Simulation summary

* Tl2HgSiSe4 (#121), (100) biaxial strain, ε_∥ = +3%, ε_⊥ = 0: PET-OMat-S (machine-learned potential) (remark: without LO-TO splitting) maximum zone-center phonon frequency (no LO-TO splitting) 378 cm-1
* FeCo2PtN (#123): DFT-PBEsol (remark: without LO-TO splitting) maximum zone-center phonon frequency (no LO-TO splitting) 611 cm-1